Relaxed structures from a DFT study of Al(acac)(CH3)2 adsorbed on Cu(111)

They can include metastable forms and reference structures, such as a clean host or a free molecule. Learned potentials proposed many of the starting structures, and made any amorphous part.

A slab (AlC7Cu100H13O2), relaxed in rev-vdW-DF2 with the first 50 atoms held:
123
Lattice="12.7551 0 0 -6.3776 11.0463 0 0 0 25" pbc="T T F"
Cu 1.275 0.736 6
Cu 3.826 0.736 6
Cu 6.378 0.736 6
Cu 8.929 0.736 6
Cu 11.48 0.736 6
Cu 0 2.946 6
Cu 2.551 2.946 6
Cu 5.102 2.946 6
Cu 7.653 2.946 6
Cu 10.204 2.946 6
Cu -1.276 5.155 6
Cu 1.275 5.155 6
Cu 3.826 5.155 6
Cu 6.378 5.155 6
Cu 8.929 5.155 6
Cu -2.551 7.364 6
Cu 0 7.364 6
Cu 2.551 7.364 6
Cu 5.102 7.364 6
Cu 7.653 7.364 6
Cu -3.827 9.573 6
Cu -1.276 9.573 6
Cu 1.275 9.573 6
Cu 3.826 9.573 6
Cu 6.378 9.573 6
Cu 0 0 8.083
Cu 2.551 0 8.083
Cu 5.102 0 8.083
Cu 7.653 0 8.083
Cu 10.204 0 8.083
Cu -1.276 2.209 8.083
Cu 1.276 2.209 8.083
Cu 3.826 2.209 8.083
Cu 6.378 2.209 8.083
Cu 8.929 2.209 8.083
Cu -2.551 4.418 8.083
Cu 0 4.418 8.083
Cu 2.551 4.418 8.083
Cu 5.102 4.418 8.083
Cu 7.653 4.418 8.083
Cu -3.827 6.628 8.083
Cu -1.276 6.628 8.083
Cu 1.275 6.628 8.083
Cu 3.826 6.628 8.083
Cu 6.378 6.628 8.083
Cu -5.102 8.837 8.083
Cu -2.551 8.837 8.083
Cu 0 8.837 8.083
Cu 2.551 8.837 8.083
Cu 5.102 8.837 8.083
Cu -1.276 3.684 10.148
Cu 1.272 3.685 10.149
Cu 8.927 3.686 10.145
Cu 2.547 5.892 10.149
Cu 7.652 5.894 10.148
Cu 1.273 8.1 10.148
Cu -2.554 10.309 10.148
Cu -0.005 10.308 10.145
Cu -0.002 1.474 10.151
Cu 2.547 1.474 10.152
Cu 5.098 1.481 10.161
Cu 7.653 1.473 10.152
Cu 10.201 1.472 10.153
Cu 3.829 3.68 10.165
Cu 6.368 3.681 10.162
Cu -2.553 5.894 10.15
Cu -0.003 5.893 10.15
Cu 5.099 5.894 10.152
Cu -3.829 8.101 10.152
Cu -1.278 8.1 10.151
Cu 3.824 8.102 10.15
Cu 6.376 8.102 10.152
Cu -5.105 10.31 10.152
Cu 2.549 10.313 10.154
Cu 5.101 10.311 10.15
Cu 1.265 0.737 12.218
Cu 3.811 0.726 12.203
Cu 6.378 0.727 12.198
Cu 8.925 0.741 12.235
Cu 11.474 0.739 12.214
Cu -0.008 2.949 12.215
Cu 2.533 2.947 12.209
Cu 7.66 2.95 12.199
Cu 10.202 2.952 12.202
Cu -1.281 5.16 12.213
Cu 1.268 5.159 12.216
Cu 3.816 5.169 12.21
Cu 6.377 5.171 12.206
Cu 8.924 5.16 12.212
Cu -2.556 7.366 12.217
Cu -0.006 7.366 12.215
Cu 2.544 7.369 12.213
Cu 5.096 7.372 12.218
Cu 7.649 7.369 12.216
Cu -3.834 9.573 12.216
Cu -1.282 9.574 12.214
Cu 1.269 9.572 12.203
Cu 3.822 9.577 12.212
Cu 6.371 9.577 12.218
Cu 5.091 2.95 12.254
H 5.63 2.652 14.207
H 4.066 2.277 15.027
H 0.801 9.29 14.978
C 5.001 2.855 15.11
H 4.756 3.928 15.134
H 9.96 3.938 15.05
H 9.867 0.443 15.393
H 11.001 2.516 15.387
H 2.549 9.324 15.38
C 8.924 0.904 15.683
C 1.551 9.633 15.712
C 10.152 3.107 15.75
C 7.811 0.069 15.88
C 8.906 2.293 15.903
O 6.646 0.502 16.226
O 7.852 2.945 16.26
Al 6.176 2.249 16.587
H 10.405 3.562 16.721
H 1.307 9.141 16.667
C 5.663 2.471 18.461
H 4.717 1.955 18.689
H 5.52 3.531 18.722
H 6.427 2.067 19.146

A slab (AlC7Cu100H13O2), relaxed in rev-vdW-DF2 with the first 50 atoms held:
123
Lattice="12.7551 0 0 -6.3776 11.0463 0 0 0 25" pbc="T T F"
Cu 1.275 0.736 6
Cu 3.826 0.736 6
Cu 6.378 0.736 6
Cu 8.929 0.736 6
Cu 11.48 0.736 6
Cu 0 2.946 6
Cu 2.551 2.946 6
Cu 5.102 2.946 6
Cu 7.653 2.946 6
Cu 10.204 2.946 6
Cu -1.276 5.155 6
Cu 1.275 5.155 6
Cu 3.826 5.155 6
Cu 6.378 5.155 6
Cu 8.929 5.155 6
Cu -2.551 7.364 6
Cu 0 7.364 6
Cu 2.551 7.364 6
Cu 5.102 7.364 6
Cu 7.653 7.364 6
Cu -3.827 9.573 6
Cu -1.276 9.573 6
Cu 1.275 9.573 6
Cu 3.826 9.573 6
Cu 6.378 9.573 6
Cu 0 0 8.083
Cu 2.551 0 8.083
Cu 5.102 0 8.083
Cu 7.653 0 8.083
Cu 10.204 0 8.083
Cu -1.276 2.209 8.083
Cu 1.276 2.209 8.083
Cu 3.826 2.209 8.083
Cu 6.378 2.209 8.083
Cu 8.929 2.209 8.083
Cu -2.551 4.418 8.083
Cu 0 4.418 8.083
Cu 2.551 4.418 8.083
Cu 5.102 4.418 8.083
Cu 7.653 4.418 8.083
Cu -3.827 6.628 8.083
Cu -1.276 6.628 8.083
Cu 1.275 6.628 8.083
Cu 3.826 6.628 8.083
Cu 6.378 6.628 8.083
Cu -5.102 8.837 8.083
Cu -2.551 8.837 8.083
Cu 0 8.837 8.083
Cu 2.551 8.837 8.083
Cu 5.102 8.837 8.083
Cu -0.001 1.475 10.148
Cu 2.55 1.473 10.15
Cu 10.201 1.475 10.148
Cu 1.275 3.682 10.149
Cu 3.824 3.68 10.149
Cu 5.1 5.89 10.148
Cu 7.651 5.89 10.148
Cu -3.827 8.102 10.149
Cu -1.278 8.103 10.149
Cu 6.377 8.105 10.149
Cu -0.005 10.312 10.149
Cu 2.548 10.312 10.149
Cu 5.104 10.309 10.149
Cu 5.099 1.473 10.153
Cu 7.65 1.474 10.152
Cu -1.278 3.683 10.151
Cu 6.375 3.681 10.152
Cu 8.926 3.682 10.15
Cu -2.553 5.892 10.151
Cu -0.002 5.892 10.153
Cu 2.548 5.898 10.165
Cu 1.279 8.098 10.165
Cu 3.817 8.098 10.161
Cu -5.105 10.31 10.154
Cu -2.554 10.312 10.151
Cu 1.271 0.739 12.212
Cu 3.819 0.738 12.218
Cu 6.37 0.741 12.217
Cu 8.924 0.743 12.216
Cu 11.476 0.743 12.202
Cu -0.005 2.946 12.213
Cu 2.545 2.945 12.215
Cu 5.098 2.945 12.217
Cu 7.649 2.948 12.217
Cu 10.199 2.948 12.214
Cu 1.263 5.147 12.21
Cu 3.829 5.145 12.205
Cu -1.284 5.154 12.218
Cu 6.376 5.155 12.215
Cu 8.924 5.155 12.213
Cu -2.558 7.367 12.214
Cu -0.017 7.365 12.21
Cu 5.11 7.363 12.197
Cu 7.653 7.365 12.202
Cu -3.831 9.576 12.214
Cu -1.283 9.577 12.216
Cu 1.264 9.589 12.204
Cu 3.826 9.59 12.198
Cu 6.374 9.575 12.233
Cu 2.542 7.364 12.256
H 3.156 7.637 14.209
H 10.985 0.992 15.006
H 7.503 6.402 15.03
H 1.586 7.954 15.043
H 2.326 6.321 15.119
C 2.537 7.402 15.11
H -0.013 0.987 15.369
H -4.233 7.835 15.381
H -5.41 9.884 15.372
C 11.756 0.66 15.722
C 7.683 7.227 15.739
C 6.414 9.407 15.676
C 6.424 8.019 15.901
C 5.29 10.223 15.89
O 5.386 7.348 16.271
O 4.138 9.77 16.254
Al 3.697 8.013 16.599
H 11.526 1.147 16.683
H 7.944 6.764 16.704
C 3.182 7.762 18.468
H 3.043 6.697 18.714
H 2.232 8.27 18.701
H 3.942 8.159 19.16

A slab (AlC7Cu100H13O2), relaxed in rev-vdW-DF2 with the first 50 atoms held:
123
Lattice="12.7551 0 0 -6.3776 11.0463 0 0 0 25" pbc="T T F"
Cu 1.275 0.736 6
Cu 3.826 0.736 6
Cu 6.378 0.736 6
Cu 8.929 0.736 6
Cu 11.48 0.736 6
Cu 0 2.946 6
Cu 2.551 2.946 6
Cu 5.102 2.946 6
Cu 7.653 2.946 6
Cu 10.204 2.946 6
Cu -1.276 5.155 6
Cu 1.275 5.155 6
Cu 3.826 5.155 6
Cu 6.378 5.155 6
Cu 8.929 5.155 6
Cu -2.551 7.364 6
Cu 0 7.364 6
Cu 2.551 7.364 6
Cu 5.102 7.364 6
Cu 7.653 7.364 6
Cu -3.827 9.573 6
Cu -1.276 9.573 6
Cu 1.275 9.573 6
Cu 3.826 9.573 6
Cu 6.378 9.573 6
Cu 0 0 8.083
Cu 2.551 0 8.083
Cu 5.102 0 8.083
Cu 7.653 0 8.083
Cu 10.204 0 8.083
Cu -1.276 2.209 8.083
Cu 1.276 2.209 8.083
Cu 3.826 2.209 8.083
Cu 6.378 2.209 8.083
Cu 8.929 2.209 8.083
Cu -2.551 4.418 8.083
Cu 0 4.418 8.083
Cu 2.551 4.418 8.083
Cu 5.102 4.418 8.083
Cu 7.653 4.418 8.083
Cu -3.827 6.628 8.083
Cu -1.276 6.628 8.083
Cu 1.275 6.628 8.083
Cu 3.826 6.628 8.083
Cu 6.378 6.628 8.083
Cu -5.102 8.837 8.083
Cu -2.551 8.837 8.083
Cu 0 8.837 8.083
Cu 2.551 8.837 8.083
Cu 5.102 8.837 8.083
Cu 2.547 1.473 10.149
Cu 7.652 1.472 10.149
Cu 10.203 1.473 10.15
Cu 1.274 3.681 10.149
Cu 8.927 3.681 10.148
Cu -2.549 5.889 10.149
Cu -0.005 5.889 10.149
Cu 2.551 5.893 10.148
Cu 7.65 5.893 10.148
Cu -3.83 8.102 10.149
Cu 1.275 8.102 10.148
Cu -5.107 10.313 10.149
Cu 2.551 10.313 10.149
Cu -0.004 1.474 10.151
Cu 5.101 1.474 10.153
Cu -1.277 3.684 10.154
Cu 3.825 3.683 10.151
Cu 6.376 3.683 10.151
Cu 5.1 5.893 10.15
Cu -1.278 8.11 10.161
Cu 3.826 8.103 10.152
Cu 6.375 8.103 10.152
Cu -2.548 10.308 10.165
Cu -0.008 10.308 10.166
Cu 5.1 10.312 10.153
Cu 1.268 0.741 12.216
Cu 3.817 0.75 12.21
Cu 6.378 0.75 12.211
Cu 8.926 0.741 12.216
Cu 11.474 0.741 12.218
Cu -0.005 2.947 12.214
Cu 2.545 2.949 12.214
Cu 7.649 2.949 12.212
Cu 10.2 2.947 12.211
Cu 5.098 2.952 12.218
Cu -1.279 5.156 12.233
Cu 1.275 5.154 12.202
Cu 3.824 5.158 12.213
Cu 6.372 5.158 12.214
Cu 8.921 5.154 12.202
Cu -2.566 7.355 12.197
Cu 0.005 7.357 12.197
Cu 2.55 7.365 12.215
Cu 5.097 7.366 12.217
Cu 7.645 7.364 12.216
Cu -3.846 9.575 12.203
Cu 1.284 9.575 12.207
Cu 3.825 9.577 12.217
Cu 6.369 9.577 12.217
Cu -1.281 9.58 12.258
H -1.281 8.877 14.207
H 8.455 5.345 14.996
H 2.029 5.749 15.032
C -1.361 9.518 15.12
H -2.302 10.089 15.071
H -0.514 10.221 15.13
H 9.361 3.841 15.362
H -1.046 4.098 15.373
H 1.319 4.139 15.38
C 9.136 4.855 15.712
C -1.114 5.143 15.671
C 1.409 5.171 15.739
C -2.391 5.692 15.879
C 0.083 5.846 15.896
O -2.593 6.916 16.235
O 0.126 7.082 16.263
Al -1.31 8.191 16.592
H 8.601 4.805 16.674
H 1.936 5.183 16.706
C -1.369 8.743 18.468
H -2.302 9.28 18.704
H -0.539 9.421 18.721
H -1.307 7.882 19.152

A slab (AlC7Cu100H13O2), relaxed in rev-vdW-DF2 with the first 50 atoms held:
123
Lattice="12.7551 0 0 -6.3776 11.0463 0 0 0 25" pbc="T T F"
Cu 1.275 0.736 6
Cu 3.826 0.736 6
Cu 6.378 0.736 6
Cu 8.929 0.736 6
Cu 11.48 0.736 6
Cu 0 2.946 6
Cu 2.551 2.946 6
Cu 5.102 2.946 6
Cu 7.653 2.946 6
Cu 10.204 2.946 6
Cu -1.276 5.155 6
Cu 1.275 5.155 6
Cu 3.826 5.155 6
Cu 6.378 5.155 6
Cu 8.929 5.155 6
Cu -2.551 7.364 6
Cu 0 7.364 6
Cu 2.551 7.364 6
Cu 5.102 7.364 6
Cu 7.653 7.364 6
Cu -3.827 9.573 6
Cu -1.276 9.573 6
Cu 1.275 9.573 6
Cu 3.826 9.573 6
Cu 6.378 9.573 6
Cu 0 0 8.083
Cu 2.551 0 8.083
Cu 5.102 0 8.083
Cu 7.653 0 8.083
Cu 10.204 0 8.083
Cu -1.276 2.209 8.083
Cu 1.276 2.209 8.083
Cu 3.826 2.209 8.083
Cu 6.378 2.209 8.083
Cu 8.929 2.209 8.083
Cu -2.551 4.418 8.083
Cu 0 4.418 8.083
Cu 2.551 4.418 8.083
Cu 5.102 4.418 8.083
Cu 7.653 4.418 8.083
Cu -3.827 6.628 8.083
Cu -1.276 6.628 8.083
Cu 1.275 6.628 8.083
Cu 3.826 6.628 8.083
Cu 6.378 6.628 8.083
Cu -5.102 8.837 8.083
Cu -2.551 8.837 8.083
Cu 0 8.837 8.083
Cu 2.551 8.837 8.083
Cu 5.102 8.837 8.083
Cu 2.547 1.476 10.15
Cu 10.204 1.476 10.149
Cu 8.928 3.683 10.15
Cu -2.554 5.892 10.15
Cu -0.002 5.889 10.147
Cu -1.279 8.1 10.145
Cu 1.274 8.098 10.146
Cu 2.549 10.312 10.147
Cu 5.102 10.312 10.149
Cu -0.002 1.474 10.152
Cu 5.106 1.471 10.166
Cu 7.645 1.471 10.166
Cu -1.277 3.682 10.15
Cu 1.273 3.682 10.151
Cu 3.823 3.683 10.151
Cu 6.375 3.683 10.153
Cu 2.549 5.893 10.153
Cu 5.1 5.89 10.151
Cu 7.651 5.892 10.152
Cu -3.83 8.101 10.151
Cu 3.824 8.1 10.152
Cu 6.376 8.101 10.15
Cu -5.103 10.312 10.152
Cu -2.554 10.311 10.151
Cu -0.004 10.318 10.162
Cu 1.268 0.739 12.218
Cu 3.809 0.738 12.207
Cu 8.939 0.737 12.204
Cu 11.479 0.739 12.217
Cu -0.005 2.949 12.217
Cu 10.201 2.95 12.215
Cu 2.544 2.95 12.217
Cu 5.093 2.958 12.212
Cu 7.653 2.959 12.209
Cu -1.281 5.156 12.21
Cu 1.27 5.156 12.212
Cu 3.819 5.16 12.219
Cu 6.372 5.161 12.218
Cu 8.925 5.159 12.217
Cu -2.558 7.363 12.214
Cu -0.007 7.364 12.201
Cu 2.544 7.364 12.225
Cu 5.097 7.365 12.21
Cu 7.647 7.367 12.217
Cu -3.835 9.573 12.218
Cu -1.29 9.562 12.202
Cu 1.28 9.564 12.197
Cu 3.826 9.576 12.204
Cu 6.373 9.576 12.212
Cu 6.371 0.741 12.261
H 6.548 0.026 14.215
H 7.099 1.555 15.002
H -1.064 6.757 15.047
H 4.63 9.495 15.016
C 6.44 0.679 15.116
H 5.396 1.023 15.178
H 2.408 6.824 15.439
H 4.582 7.749 15.418
H 0.331 5.706 15.45
C 1.955 7.772 15.726
C 4.28 8.75 15.75
C -0.261 6.568 15.779
C 0.565 7.806 15.935
C 2.8 8.879 15.918
O -0.079 8.869 16.282
O 2.376 10.049 16.258
Al 0.632 10.54 16.601
H -0.751 6.338 16.738
H 4.774 8.99 16.705
C 6.773 0.02 18.47
H 5.71 0.163 18.721
H 7.285 0.969 18.696
H 0.794 10.308 19.163
